DFT results

crystal  space group  case  method  remark  result
Ga<sub>6</sub>PSb<sub>5</sub>  Pmm2  neutral native Sb interstitial, 24-atom host supercell  r2SCAN  -  displacement d<sub>max</sub> of the most displaced host atom 1.556 angstrom
SnSiGe4C2  Pm  -  HSE06  doubtful: it includes the strain energy of another functional's geometry  excess enthalpy over a mechanical mixture of Pmm2 SnSi<sub>5</sub>C<sub>2</sub> and Pmm2 SnGe<sub>5</sub>C<sub>2</sub> -5.034 meV per atom
Hf<sub>2</sub>ZrC<sub>2</sub>N  P-3m1  (10-10) facet, 11.3 Å thick film  TASK  -  workfunction 4.3 eV
LaSc<sub>5</sub>Zn<sub>4</sub>  P4/mmm  (101) facet, 6.5 Å thick film  vdW-DF3-opt2  -  DOS within ~0.2 eV of E<sub>F</sub> 1.355 states/eV per atom